First-principles data

With PBEsol, we obtain for tetragonal Cu₂SrSiS₄ (No. 121) (remark: doubtful) a hole mass (harmonic mean over directions) of 0.692 m_e.
With PET-MAD-S 1.6 (machine-learned potential), we obtain for hexagonal Mg₅Si (No. 189) a bulk modulus of 41 GPa.
With r²SCAN, we obtain for SnSi5C6 (P3m1) (-2.4% biaxial strain in the (0001) plane) a lattice constant a of 3.083 Å, a lattice constant c of 15.67 Å, a density of 4.263 g/cm³, a mean distance to the nearest neighbour of 1.886 Å, a shortest distance from Sn to its first shell of neighbours of 2.029 Å and a longest distance from Sn to its first shell of neighbours of 2.192 Å.
Calculations on rhombohedral AlZn₃Mg₂ (No. 166) with PBEsol yield an elastic constant C33 of 105.7 GPa, an elastic constant C44 of 21.04 GPa, a Drude plasma energy (mean over directions) of 7.048 eV, a Drude plasma energy (in the basal plane) of 6.920 eV, a Drude plasma energy (along c) of 7.296 eV and a resistivity times mean free path, ρλ (mean over directions) of 10.11 10⁻¹⁶ Ω m².
Calculations on NbV2RuN4 (P3m1) with PBEsol yield a calculated band gap of 0.00 eV.
Calculations on Hf4AsSnN2 (P-6m2) with HISS yield a calculated band gap of 0.00 eV.
With r2SCAN+D3(BJ), we obtain for trigonal PtTiNbSe₆ (No. 156) a density of states within about 0.2 eV of the Fermi level of 0.355 states/eV per atom.
With r²SCAN, we obtain for tetragonal Pd₃Ti₂Mg (No. 123) a lattice constant a of 2.903 Å, a lattice constant c of 11.05 Å, a density of 7.834 g/cm³ and a mean distance to the nearest neighbour of 2.743 Å.